First-principles data

hexafluoroacetylacetone (enol) adsorbed on fluorinated monoclinic ZrO2(-111), with 18.0 F per nm², associative (non-dissociative) adsorption at 0.75 nm⁻² by ωB97M-V//r2SCAN+rVV10 (remark: not checked against measurements; the surface is metastable, as it has a lower form; a bond of the surface opens) -> adsorption energy (negative if bound) -1.07 eV
Pt diffusion in bulk Ru by RPBE (remark: the same calculation in r2SCAN missed its lab check) -> energy of the substitutional Pt above the most stable state of Pt there 0.00 eV, energy of the pair of substitutional Pt and a vacancy on Ru sites above the most stable state of Pt there 2.45 eV
α-cristobalite SiO2(101) with 4.9 single silanols per nm², reaction O-Cu(dmap)* + N2H4 → O-Cu(NHNH2)* + Hdmap (co-reactant's ligand exchange; following O-H* + Cu(dmap)2 → O-Cu(dmap)* + Hdmap; the grafted Cu is bonded to one O and one OH of the surface; dmap = 1-dimethylamino-2-propoxo), 1.63 nm² cell by r2SCAN+rVV10 (remark: this method missed its lab check on barriers; a lower path may exist; the reference surface relaxed to a lower form) -> activation barrier (from the adsorbed state) 1.12 eV, transition-state energy (relative to the separated reactants) 0.18 eV, reverse barrier (from the adsorbed products) 0.25 eV, overall barrier (largest rise from any state to a later one, desorption included) 1.96 eV
one Cl atom replacing one O atom in amorphous In-Ga-Zn oxide (In:Ga:Zn atomic ratio 5:1:6), averaged across sites by r2SCAN (remark: a learned potential made the glass; not checked against measurements; some of the neutral vacancies are shallow in r2SCAN, and may ionise in a larger cell) -> Fermi level, counted upwards from the conduction band minimum, at which the ion takes two electrons and parts into a neutral O vacancy and a distant ion (charge +1) 0.81 eV
an O vacancy with added H near the interface of Al2O3 on As-terminated In0.5Ga0.5As(001), 5.2 Å into the amorphous Al2O3 from interface 1, the upper As-terminated (001) face of In0.5Ga0.5As against Al2O3 by r2SCAN (remark: one site in one model; a lower structure may be missing; not checked against measurements) -> passivation reaction energy (negative if exothermic) exchanging atoms with H2 molecules (Fermi level at mid-gap of In0.5Ga0.5As) -0.56 eV
V₂N [P-31m], Ga_N defect, lowest-energy inequivalent site by optB86b-vdW on r2SCAN geometries (remark: not checked against measurements) -> solution energy (against bulk Ga and N2) 6.84 eV
NiSi [Pnma], free-standing 1.11 nm thick (001) film, 16 atomic layers, both faces Si-terminated and cut 0.59 Å above the next Ni layer, with 5.9 O atoms/nm² adsorbed in an ordered layer on the top face by r2SCAN -> height of O above the film's highest atom 0.76 Å, shortest distance from adsorbed O to Si 1.60 Å
Ge(111) surface with each topmost Ge atom bonded to one H atom, etch step (*Ge)Ge(OH)3 + HF(g) → *GeH + GeF(OH)3(g) (HF breaking the last Ge-Ge back bond), periodic slab with a lateral area of 1.25 nm² by HSE06-D3(BJ)//r2SCAN+rVV10 with a ωB97M-V cluster correction (remark: not checked against measurements) -> adsorption energy before reaction (negative if bound) -0.55 eV, reaction energy (from the separated reactants to the separated products) 0.16 eV, reaction energy (from the separated reactants to the adsorbed products, before desorption) -0.14 eV, desorption energy of the gaseous product 0.30 eV